CsSiH [P2_1/m] was studied in r2SCAN meta-GGA, where its calculated Eg (direct) equals 1.153 eV.
Within HSE06 hybrid DFT, Sn2Ag3Pd4 [C2/m] (lattice parameters set to Pd4Cu3Sn2 values) is found to have a calculated electronic band gap of 0.0 eV.
Within M06-SX, InCuSi2O6 [R3] (ε_biax = -0.5% in the (0001) plane) is found to have a calculated Eg (direct) of 3.209 eV.
When unstrained Zn2SiO4 (phase not stated) is measured, the size of the birefringence is 0.009 (at 589 nm, biaxial form). When unstrained Zn2SiO4 (willemite, R-3) is measured, the refractive index is 1.69 (at 589 nm, single value). Zn2SiO4 [I-42d] (-1% uniaxial strain along [001]) was studied in GGA-PBEsol, where its lowest ω_opt(Γ) (< 0 if imaginary) equals 102.7 cm-1, its average ε∞ equals 3.476, its directionally averaged long-wavelength refractive index equals 1.864 and its optical anisotropy Δn (ne − no) equals -0.029.
Within vdW-DF2, ReHfSe3Te [P3m1] is found to have a volume of 28 Å³ per atom.
Pt2Mo-type Ni2V was studied in DFT-LDA, where its calculated electronic band gap equals 0.0 eV.
CoRb3H6 [Fm-3m] (+2.4% (111) biaxial strain, out-of-plane dimension fixed) was studied in GGA-PBEsol, where its 50th-percentile optical transition energy equals 5.905 eV, its E_strained − E_unstrained equals 2.560 meV/atom and its half-trace of the in-plane stress tensor (compression negative) equals 1.285 GPa.
In the lab, PbO (P4/nmm) shows a band gap of 1.96 eV (α, direct). Within MN15, tetragonal PbO is found to have a calculated electronic band gap of 3.4 eV.
Within AM05+SOC, Al3Ni5 [P3m1] is found to have a calculated electronic band gap of 0.0 eV.
Within GGA-PBEsol, Ir2PbS6 [P-31m] is found to have a volume of 20 Å³ per atom.
Within PET-OMAD-S (machine-learned potential), Ca2Ni2O5 [P4/mmm] (+3.6% biaxial strain in the (110) plane, other dimensions held) is found to have an E_strained − E_unstrained of 27.65 meV/atom and a half-trace of the in-plane stress tensor (compression negative) of 10.38 GPa.
Within DFT-LDA, Cd3Mg2Te5 [R3m] (+1.6% biaxial strain in the (0001) plane) is found to have a hole effective mass (harmonic mean over directions) of 0.262 m₀.